First-principles data

compound & space group & method & result \\
\hline
NiMn$_4$O$_8$ & C2/m & r2SCAN+U & total magnetic moment per atom 0.92 μB/atom \\
HfSb2 & P4/nmm & DFT-r2SCAN & reflectance dip wavelength 410 nm; reflectance at the dip 48 % \\
Cs$_2$KGdBr$_6$ & Fm-3m & r2SCAN+rVV10 & total magnetic moment per atom 0.70 μB/atom \\
Fr$_2$NaInCl$_6$ & Fm-3m & r2SCAN + SOC & spin splitting of the valence band 0.00 meV; VB spin-splitting coefficient α 0.00 eV Å; conduction-band spin splitting Δ$_c$ 0.00 meV; CB spin-splitting coefficient α 0.00 eV Å \\
Li$_4$CuAl$_3$O$_8$ & R-3m & DFT-r2SCAN & magnitude of the Al quadrupole coupling constant 2.17 MHz; highest zero-field quadrupole resonance frequency of the Al nuclei 0.637 MHz \\
CmMoO$_4$Cl & Pc & DFT-r2SCAN & electron occupation of the 2p subshell per oxygen atom 4.7; O 2p-band center vs. VBM (occupied states) -2.80 eV; electron occupation of the 3p subshell per chlorine atom 5.4; Cl 3p-band center vs. VBM (occupied states) -1.41 eV \\
TiRhPdGe & I-4m2 & DFT-r2SCAN & ε″ (interband, 0.5 eV) 38; ε″ (interband, 0.75 eV) 35; ε″ (interband, 1 eV) 31; ε″ (interband, 1.25 eV) 25; ε″ (interband, 1.5 eV) 25; ε″ (interband, 2 eV) 22 \\
RbTlNpTe$_3$ & P2$_1$/m & r2SCAN+rVV10 & E$_f$ -0.98 eV/atom \\